Q: What does r²SCAN+SOC give for BaAuSn (11-20) (P63/mmc) (7.0 Å thick film)?
A: The specific surface energy is 0.71 J/m2.

Task: estimate the PBEsol result for the (10-11) surface of Au3Al2 (R-3m) (10.5 Å film).
Answer: specific surface energy 1.11 J/m2

Q: What does r2SCAN give for the (10-10) surface of GaBiTe2 (R-3m) (3.8 Å film)?
A: The specific surface energy is 0.38 J/m2.

Q: What does PET-OMat-S (machine-learned potential) give for the (010) surface of Pd2Cu3Ga8 (Cmmm) (12.3 Å film)?
A: The specific surface energy is 0.86 J/m2.

Q: What does LDA give for PuMn2Si2 (100) (I4/mmm) (3.8 Å thick film)?
A: The specific surface energy is 1.88 J/m2.

Q: What does PBEsol give for LaRh2CoGa4 (11-20) (R-3m) (10.4 Å thick film)?
A: The specific surface energy is 1.50 J/m2.

Task: estimate the PBEsol result for Zn5S2SeTe2 (010) (Cm) (8.1 Å thick film).
Answer: specific surface energy 0.35 J/m2

Task: estimate the PBEsol result for the (100) surface of Ca2AgCu2 (C2/c) (14.2 Å film).
Answer: specific surface energy 0.85 J/m2